[scalar-relativistic ωB97M-V] Ar–I pair (neutral atoms, isolated), most stable electronic state found within the spin-unrestricted approach (remark: unlike r2SCAN's): net number of unpaired spins (0.25 Å apart) = 3
[r2SCAN ΔSCF on r2SCAN+rVV10 geometries] hydroxylated α-cristobalite SiO2(101) (single silanols, 4.9 OH/nm²), N atom (in C7H12NZr; bonded to 2 C and Zr) of the adsorbed product of the step O-Zr(C5H5)(NMe2)2* → O-ZrH(C5H5)(NMe2)* + MeN=CH2 (earlier: ZrCp(NMe2)3 binds at O-H and loses NMe2 as HNMe2), coverage = 0.61/nm2 (remark: not checked against measurements; the product may have lower forms): core-level N 1s binding-energy shift (relative to N bonded to 2 C and Zr in gaseous ZrCp(NMe2)3) = 0.68 eV, initial-state part of the N 1s shift (relative to N bonded to 2 C and Zr in gaseous ZrCp(NMe2)3) = 1.29 eV, final-state (screening) part of the N 1s shift (relative to N bonded to 2 C and Zr in gaseous ZrCp(NMe2)3) = -0.61 eV
[G0W0@r2SCAN + r2SCAN relaxation energies] dysprosium oxide (Dy2O3) (Ia-3), B_i defect (remark: a lower state may be missing; the host's gap may be too narrow; not converged with the cell's size; not checked against measurements; 4f levels left out): transition level above valence band (+1/0) = 4.82 eV, transition level above valence band (0/-1) = 5.09 eV
[r2SCAN] zinc-blende SiGe (F-43m), (H_i + Ga_Si) complex, ordered alloy, lowest-energy configuration for each charge state (remark: the pair may not be bound; not checked against measurements): lowest principal value of the elastic dipole (positive if it expands the crystal) (charge -2, Fermi level at the valence band top) = 1.5 eV, middle principal value of the elastic dipole (positive if it expands the crystal) (charge -2, Fermi level at the valence band top) = 3.6 eV, highest principal value of the elastic dipole (positive if it expands the crystal) (charge -2, Fermi level at the valence band top) = 3.8 eV
[r2SCAN+rVV10//rev-vdW-DF2] reaction 15 Ni2Si(s) + Ni(iPr-dad)2(g) → Ni31Si12(s) + Si3N4(s) + 8 C(s) + 8 CH4(g), iPr-dad: 1,4-diisopropyl-1,4-diazabutadiene (remark: this method missed its lab check, putting depositions too far uphill): electronic reaction energy = -10.13 eV, reaction free energy with each gas at 1 bar (200 °C) = -14.93 eV, reaction free energy with each gas at 1 bar (300 °C) = -15.79 eV, reaction free energy with each gas at 1 bar (400 °C) = -16.63 eV
[r2SCAN+SOC] Ba2Mg17 (R-3m), r2SCAN structure: product ρλ of resistivity and mean free path (constant mean free path, along a) = 23.4 ×10⁻¹⁶ Ω m², product ρλ of resistivity and mean free path (constant mean free path, along c) = 19.3 ×10⁻¹⁶ Ω m², product ρλ of resistivity and mean free path (constant mean free path, from the conductivity's mean over directions) = 21.9 ×10⁻¹⁶ Ω m²
[rev-vdW-DF2] Ru(C6H6)(chd) adsorbed on Ru(0001), chd: 1,3-cyclohexadiene (remark: this method missed its lab check): adsorption energy (negative if bound) = -1.76 eV, formation energy (against Ru(s), CH4(g) and H2(g)) = 12.00 eV
[PBE0-D3(BJ)//ωB97X-D3(BJ)] MoOF4···Si(OH)(OSiH3)3 pre-reactive complex leading to Mo(OSi(OSiH3)3)(OH)F4 in the gas phase, singlet; second reactant: a molecular model of a lone silanol; surface modeled: silica (remark: not checked against measurements): enthalpy at 298 K relative to the separated reactants = -27.2 kJ/mol